Calculated properties

[MACE-MPA-0 (machine-learned potential)] Ba2CuSi2O7 (P-42_1m), N replacing O (site 1 of 3), 1/28 substitution: substitutional energy = 4.67 eV
[r2SCAN+rVV10] Ga2Te5 (I4/m), Ag substituting for Ga, 1 in 8 (remark: doubtful: it includes the strain energy of another functional's geometry): substitutional energy = 2.01 eV
[PBEsol] Hf4CuGaC2 (P-6m2), Ni substituting for Cu, 1 in 4: substitutional energy = -0.42 eV
[PET-OMat-S (machine-learned potential)] Sc2FeCo3 (R-3m), Au substituting for Fe, 1 in 4: substitutional energy = -0.17 eV